Calculations on ZrHf2N4 in #12 with DFT (r2SCAN) yield a theoretical density of 8.988 g/cm^3, an average distance from each atom to its closest neighbor of 2.160 Å, a cell length a of 10.66 Å, a lattice parameter b of 3.218 Å, a lattice constant c of 5.629 Å and a conventional unit cell angle β of 105.3 deg.
With DFT (r2SCAN), we obtain for Al2Ga2PSb3 in #42 a theoretical density of 4.588 g/cm^3, an average distance from each atom to its closest neighbor of 2.497 Å, a cell length a of 8.461 Å, a lattice parameter b of 8.462 Å, a lattice constant c of 11.93 Å and a mean nearest-neighbour (NN) distance of antimony for a coordination number of 4 of 2.654 Å.
Calculations on AlZnB4 in #71 with DFT (r2SCAN) yield a theoretical density of 4.305 g/cm^3, an average distance from each atom to its closest neighbor of 1.960 Å, a cell length a of 3.025 Å, a lattice parameter b of 5.237 Å, a lattice constant c of 6.604 Å and a mean distance d_avg of the 12 nearest atoms from the Zn site of 2.406 Å.
Calculations on InAuHf in #216 (biaxially strained by +2% in the (001) plane) with DFT (r2SCAN) yield a theoretical density of 12.05 g/cm^3, an average distance from each atom to its closest neighbor of 2.801 Å, a shortest bond length from Au to its first coordination sphere of 2.801 Å, a d_max from Au to its first coordination shell of 2.801 Å and an out-of-plane strain ε⊥ for the (001) orientation of -1.930 %.
Calculations on InOsO4 in #14 with DFT (PBEsol) yield a theoretical density of 8.713 g/cm^3, an average distance from each atom to its closest neighbor of 1.957 Å, a cell length a of 5.686 Å, a lattice parameter b of 4.713 Å, a lattice constant c of 5.549 Å and a conventional unit cell angle β of 108.9 deg.
With DFT (r2SCAN), we obtain for Al6Zn2Rh in #189 a theoretical density of 4.796 g/cm^3, an average distance from each atom to its closest neighbor of 2.581 Å, a cell length a of 7.122 Å, a lattice constant c of 3.118 Å and a mean distance d_avg of the 9 nearest atoms from the Rh site of 2.577 Å.
Calculations on Cd3GeI8 in #166 with r²SCAN+rVV10 yield a theoretical density of 5.486 g/cm^3, an average distance from each atom to its closest neighbor of 2.995 Å, a cell length a of 8.481 Å, a lattice constant c of 20.77 Å, a mean nearest-neighbour (NN) distance of germanium for a coordination number of 6 of 3.004 Å and a mean nearest-neighbour (NN) distance of cadmium for a coordination number of 6 of 2.995 Å.
With DFT (r2SCAN), we obtain for SnZn4Te5 in #139 a theoretical density of 6.686 g/cm^3, an average distance from each atom to its closest neighbor of 2.834 Å, a cell length a of 4.156 Å, a lattice constant c of 29.29 Å and a mean distance d_avg of the 6 nearest atoms from the Zn site of 2.925 Å.
With DFT (r2SCAN), we obtain for Mg4ZnS2Se3 in Imm2 a theoretical density of 3.197 g/cm^3, an average distance from each atom to its closest neighbor of 2.450 Å, a cell length a of 4.084 Å, a lattice parameter b of 20.43 Å, a lattice constant c of 5.771 Å and a mean distance d_avg of the 4 nearest atoms from the Mg site of 2.524 Å.
Calculations on CSi3 in #31 with DFT (r2SCAN) yield a theoretical density of 2.762 g/cm^3, an average distance from each atom to its closest neighbor of 2.004 Å, a cell length a of 3.388 Å, a lattice parameter b of 7.059 Å, a lattice constant c of 4.839 Å and a mean distance d_avg of the 4 nearest atoms from the C site of 1.956 Å.
Calculations on wurtzite BAs in #186 with DFT (r2SCAN) yield a theoretical density of 5.197 g/cm^3, an average distance from each atom to its closest neighbor of 2.067 Å, a cell length a of 3.367 Å, a lattice constant c of 5.578 Å and a mean nearest-neighbour (NN) distance of arsenic for a coordination number of 4 of 2.072 Å. As measured, BAs (F-43m) has a density of 5.22 g/cm³.
Calculations on ScYRb2Se2S2 in #10 with hybrid DFT (HSE06) yield a theoretical density of 3.969 g/cm^3, an average distance from each atom to its closest neighbor of 2.860 Å, a cell length a of 6.999 Å, a lattice parameter b of 4.047 Å, a lattice constant c of 8.146 Å and a conventional unit cell angle β of 107.2 deg.